Simulation summary

With DFT-r2SCAN, we obtain for B3 aluminum phosphide ((111) biaxial strain, ε = -3%) a direction-averaged n(0) of 2.709 and a n<sub>e</sub> − n<sub>o</sub> of 0.042. Experiment gives unstrained AlP (zincblende, F-43m) a refractive index of 3 (300 K).
With rev-vdW-DF2, we obtain for Sn2SrBaSe4 in P2/m a volume of 31 Å3/atom.